DFT results

Formula	Case	Theory	Remark	Activation barrier (from the adsorbed state) [eV]	Transition-state energy (relative to the separated reactants) [eV]	Reverse barrier [eV]	Overall barrier (largest rise from any state to a later one) [eV]
a-SiO2 (1.4 free OH nm⁻²)	etch step (*O)2SiF2 + H2O(g) → (*O)SiF2(OH) + *OH (H2O breaking the Si-O back bond; once the site has reacted with 1 HF), at the Si that starts bonded to F at 1.58, F at 1.58, O at 1.59 and O at 1.61 Å, whose 1.61 Å bond breaks, 1.45 nm² cell	HSE06-D3(BJ)//r2SCAN+rVV10	r2SCAN+rVV10 missed its lab check on barriers; one patch of a glass that a learned potential made; one site of one small amorphous model; the surface is metastable, as it has a lower form	1.25	0.84	1.65	1.25